Calculated properties

HfSnSe4 (space group P-3m1) (in the unit cell of SnGeSe4) was studied in PBE+D3(BJ) (remark: doubtful: the gap is so narrow that the bands may be crossed or inverted), where its computed band gap equals 0.0 eV.
Within PBE, Sn2Ge3SiN8 (space group C2) (+3.6% (001) biaxial strain, out-of-plane dimension fixed) is found to have an average electron effective mass of 0.11 mₑ.
Within r²SCAN+rVV10, SnGeS2 (space group Pmn2_1) is found to have a harmonic average of the effective mass of holes over crystal directions of 0.321 mₑ.
When CaF2 (Fm-3m) is measured, the electronic permittivity is 2.04. CaF2 (space group Fm-3m) was studied in LDA, where its wavenumber of the lowest-lying optical phonon at the Brillouin zone centre (negative if imaginary) equals 281.2 cm^-1 and its mean clamped-ion dielectric constant equals 2.374.